Calculated properties

vdW-DF2 run on triclinic W₂La₂O₉, substitutional Ag impurity at the W site (5-fold site), 1 out of 4 finished: total magnetization of the cell = 1 Bohr magnetons, highest spin moment of any atom = 0.663 Bohr magnetons
WC run on 2H-NiBaO₃ (space group P6₃/mmc), substitutional Mo impurity at the Ni site, with 12.5% molybdenum finished: total magnetization of the cell = 2 Bohr magnetons, highest spin moment of any atom = 0.633 Bohr magnetons
PBEsol+SOC run on AlCl₃, substitutional Sn impurity at the Al site in a sheet, 1 out of 8 finished: total magnetization of the cell = 1 Bohr magnetons, highest spin moment of any atom = 0.323 Bohr magnetons, maximum on-site orbital magnetic moment (absolute value) = 0.001 Bohr magnetons
DFT-r2SCAN run on FeCoNiAl (space group F-43m), neutral Ni-on-Al antisite, 32-atom cell (remark: doubtful) finished: total magnetization of the cell = 42.65 Bohr magnetons
WC run on NiSc₅Mg₄ (space group P4/mmm), substitutional Cd impurity at the Mg site (site 1 of 2), with 25% cadmium (remark: doubtful: a missing or small moment may come from starting with too little spin, or none) finished: total magnetization of the cell = 0.001 Bohr magnetons, highest spin moment of any atom = 0.000 Bohr magnetons
DFT-r2SCAN run on CrZnScO₄ (space group Imma), neutral antisite Sc on the Zn sublattice, cell size N_atoms = 28 (remark: doubtful) finished: total magnetization of the cell = 0.006 Bohr magnetons, highest spin moment of any atom = 2.741 Bohr magnetons
DFT-HSE06 run on NbAu2 (space group P6/mmm), Fe substituting for Au, 1 in 18 (remark: doubtful) finished: total magnetization of the cell = 1.558 Bohr magnetons
PBEsol+SOC run on cubic BAs (space group F-43m), Mn substituting for B, 1 in 27 finished: total magnetization of the cell = 3.998 Bohr magnetons, highest spin moment of any atom = 3.300 Bohr magnetons, maximum on-site orbital magnetic moment (absolute value) = 0.024 Bohr magnetons
SCAN+rVV10 run on BeFr₂Se₂ (space group Ibam), substitutional Cu impurity at the Be site, 1 out of 6 finished: total magnetization of the cell = 1 Bohr magnetons, highest spin moment of any atom = 0.347 Bohr magnetons
DFT-r2SCAN run on AgInTe2 (space group I-42d), Sb substituting for Te, 1 in 16 (remark: doubtful: the moment doesn't fit the electron count, so bands are partly filled on this k-mesh) finished: total magnetization of the cell = 0.750 Bohr magnetons, highest spin moment of any atom = 0.184 Bohr magnetons
r2SCAN+rVV10 run on CdInBr₃ (space group Pnma), substitutional Se impurity at the Br site (2-fold site), 1 out of 24 finished: total magnetization of the cell = 1 Bohr magnetons, highest spin moment of any atom = 0.272 Bohr magnetons
DFT-PBEsol run on Ni₇Ti (space group P6̄m2), neutral He at an interstitial site, cell size N_atoms = 24 (remark: doubtful) finished: total magnetization of the cell = 2.798 Bohr magnetons
DFT (LDA) run on AlGa₆N₇ (space group I4̄m2), substitutional C impurity at the N site (site 2 of 4), with 14.3% carbon (remark: doubtful) finished: total magnetization of the cell = 0.429 Bohr magnetons, highest spin moment of any atom = 0.228 Bohr magnetons
DFT-r2SCAN run on Sr2HfPtO6 (space group C2/m), neutral Sr vacancy, 30-atom cell (remark: doubtful: the moment doesn't fit the electron count, so bands are partly filled on this k-mesh) finished: total magnetization of the cell = 1.655 Bohr magnetons, highest spin moment of any atom = 0.249 Bohr magnetons
mBEEF run on α-Y₂NCl₃, substitutional O impurity at the Cl site (3-fold site), 1 out of 12 finished: total magnetization of the cell = 1 Bohr magnetons, highest spin moment of any atom = 0.573 Bohr magnetons
DFT-PBEsol run on MnCs₂Cl₄ (space group C2/m), substitutional Au impurity at the Mn site, 1 out of 4 finished: total magnetization of the cell = 4.001 Bohr magnetons, highest spin moment of any atom = 4.339 Bohr magnetons
DFT-PBEsol run on RuLaCa₂O₆ (space group R3̄), substitutional Ir impurity at the Ru site, 1 out of 4 (remark: doubtful: the moment doesn't fit the electron count, so bands are partly filled on this k-mesh) finished: total magnetization of the cell = 6.872 Bohr magnetons, highest spin moment of any atom = 1.903 Bohr magnetons
DFT (LDA) run on MgK₂C₂O₆ (space group R3̄m), neutral vacancy on the C sublattice, cell size N_atoms = 44 finished: total magnetization of the cell = 4.001 Bohr magnetons, highest spin moment of any atom = 1.020 Bohr magnetons
BEEF-vdW run on wurtz-stannite ZnCu₂SiS₄, substitutional I impurity at the S site (site 2 of 3), 1 out of 16 finished: total magnetization of the cell = 0.999 Bohr magnetons, highest spin moment of any atom = 0.226 Bohr magnetons
DFT-PBEsol run on NiMnY₂O₆ (space group C2/m), neutral antisite Mn on the Y sublattice, cell size N_atoms = 40 finished: total magnetization of the cell = 24 Bohr magnetons, highest spin moment of any atom = 3.311 Bohr magnetons
MS1 run on delta′-SrSiO₃, substitutional Ga impurity at the Si site (site 1 of 2), 1 out of 8 finished: total magnetization of the cell = 1.001 Bohr magnetons, highest spin moment of any atom = 0.641 Bohr magnetons
r2SCAN+D3(BJ) run on Mo₃WSe₈ (space group P6̄m2), substitutional Sc impurity at the W site, 1 out of 4 finished: total magnetization of the cell = 0.979 Bohr magnetons, highest spin moment of any atom = 0.181 Bohr magnetons
r2SCAN+D3(BJ) run on scheelite-type ZrGeO₄, substitutional Sc impurity at the Ge site, 1 out of 8 finished: total magnetization of the cell = 1 Bohr magnetons, highest spin moment of any atom = 0.103 Bohr magnetons
DFT-PBEsol run on SnIn₂Mg₃O₈ (space group Cm), neutral antisite Mg on the In sublattice (site 1 of 2), cell size N_atoms = 28 finished: total magnetization of the cell = 1 Bohr magnetons, highest spin moment of any atom = 0.156 Bohr magnetons